Task: estimate the DFT-r2SCAN result for MoNbW8 (space group P-1, no. 2) ((001) in-plane biaxial strain of -1.5%).
Answer: energy relative to the unstrained cell 11.50 meV/atom and mean in-plane stress, positive in tension -7.939 GPa

Q: What does r²SCAN+D3(BJ) give for wurtzite indium(III) phosphide (applied [11-20]–[0001] shear of +4.5%)?
A: The energy relative to the unstrained cell is 4.503 meV/atom and the shear stress is 1.260 GPa.